{"formula": "amorphous SiO2 surface with 4.1 OH groups per square nanometer", "case": "reaction (O)2GaMe* + H2O → (O)2Ga(OH)* + CH4 (co-reactant's ligand exchange; following O-H* + GaMe3 → O-GaMe2* + CH4 and then O-H* + O-GaMe2* → (O)2GaMe* + CH4; the grafted Ga is bonded to two O of the surface), lateral cell size 1.45 nm²", "xc": "r2SCAN+rVV10", "remark": "one patch of a glass that a learned potential made; charges from the smooth valence density", "effective Bader charge at the TS geometry of the Ga atom taking part in the reaction [e]": 1.87, "effective Bader charge at the TS geometry of the C atom taking part in the reaction [e]": -0.46, "effective Bader charge at the TS geometry of the O atom taking part in the reaction [e]": -1.25, "effective Bader charge at the TS geometry of the H atom taking part in the reaction [e]": 0.44}